Simulation summary

a learned potential predicts that a-La2O3-SiO2-Al2O3-Sc2O3 (molar ratio 38.1:50.7:6.7:4.5) has a mass per unit volume of 4.749 g/cc, a number density (ρN) of 68.041 atoms/nm³ and an average coordination number of the cations of 5.800. r2SCAN+rVV10 gives a-Ga2O3-Al2O3 (molar ratio 62:38) (remark: a learned potential made the glass) a density (d) of 4.522 g/cc, an E-modulus of 136.798 GPa, an average coordination number of the cations of 4.612, a mean nearest-neighbour bond distance of 1.863 Å and an energy of formation from the elements of -2.462 eV/atom. a learned potential gives a-Al0.48Si0.47Sr0.05O1.18N0.35 a mass per unit volume of 2.842 g/cc, a number density (ρN) of 79.722 atoms/nm³ and an average coordination number of the cations of 4.283. r2SCAN+rVV10 predicts that a-GeO2-Bi2O3-Al2O3 (molar ratio 85.1:11.5:3.4) (remark: a learned potential made the glass) has a mass per unit volume of 4.77 g/cc. r2SCAN+rVV10 gives a-Si0.63Ca0.37O0.81N0.54 (remark: a learned potential made the glass) a mass per unit volume of 2.84 g/cc. r2SCAN+rVV10 predicts that amorphous Ge44In11Se27Te18 (remark: a learned potential made the glass) has a mass per unit volume of 5.32 g/cc. r2SCAN+rVV10 gives amorphous Al54Y32Sr14 oxide (remark: a learned potential made the glass) a mass per unit volume of 3.97 g/cc. r2SCAN+rVV10 gives a-Ta2O5-ZrO2-TeO2 (molar ratio 33.3:40:26.7) (remark: a learned potential made the glass) a density (d) of 6.559 g/cc, an E-modulus of 92.161 GPa, an average coordination number of the cations of 5.691, a mean nearest-neighbour bond distance of 2.025 Å and an energy of formation from the elements of -2.840 eV/atom. r2SCAN+rVV10 gives a-Sb48Te36Ge16 (remark: a learned potential made the glass) a mass per unit volume of 5.79 g/cc. r2SCAN+rVV10 gives a-Al2O3-SiO2-La2O3 (molar ratio 56.1:37.4:6.5) (remark: a learned potential made the glass) a density (d) of 3.242 g/cc, an E-modulus of 110.960 GPa, an average coordination number of the cations of 4.556, a mean nearest-neighbour bond distance of 1.853 Å and an energy of formation from the elements of -3.184 eV/atom. r2SCAN+rVV10 gives a-TiO2-Ta2O5 (molar ratio 92.5:7.5) (remark: a learned potential made the glass) a mass per unit volume of 4.62 g/cc. r2SCAN+rVV10 gives amorphous Sb55Te35Se10 (remark: a learned potential made the glass) a mass per unit volume of 5.90 g/cc.